crystal; case; functional; remark; vertical transition level ε_v(0 → -1) above the monolayer WSe2 valence band maximum [eV]; Franck-Condon relaxation energy in charge state -1 after the vertical transition from 0 [eV]; ΔQ = (Σ m_i ΔR_i²)^½ between charge states 0 and -1 [amu^½ Å]
H interstitial near the amorphous HfO2/monolayer WSe2 interface; 0.3 Å into the monolayer WSe2 from interface 2, bonded to 1 O at charge +1, bonded to 1 Se at charge -1; HSE06+D3(BJ); "one site in one model; a metastable level; this method missed its lab check; includes rebonding"; 1.47; 0.24; 6.5